In2W3O12 [Pbcn], +3% biaxial strain in the (001) plane by r²SCAN+D3(BJ)+SOC → energy relative to the unstrained cell 6.440 meV/atom, mean in-plane stress, positive in tension 1.847 GPa
ilmenite LiNbO3, +5.4% shear strain between [1-100] and [0001] by PBEsol → energy relative to the unstrained cell 2.055 meV/atom, shear stress 1.064 GPa
zinc aluminum boride ZnAl2B6 [P6/mmm, no. 191] by SCAN → density of states within about 0.2 eV of the Fermi level 0.096 states/eV per atom
MgZn2SeTe2 [P3m1, no. 156] by HSE06 → calculated band gap 1.55 eV
Bi2S2Te [I4/mmm, no. 139] by r2SCAN → volume 27.9 Å³/atom
Rb2NiBrCl2I [Amm2, no. 38] by r2SCAN (remark: doubtful) → mean electron effective mass 1.05 m_e
Hf3Se2Te4 [P-3m1, no. 164] by optB88-vdW → formation energy -1.07 eV/atom
ScBi2O4Cl [P4/mmm, no. 123] by r2SCAN → elastic constant C13 34.39 GPa, elastic constant C33 98.22 GPa, elastic constant C44 25.32 GPa, Poisson's ratio (Hill average) 0.277, longitudinal speed of sound in a polycrystal 4.395 km/s, transverse speed of sound in a polycrystal 2.440 km/s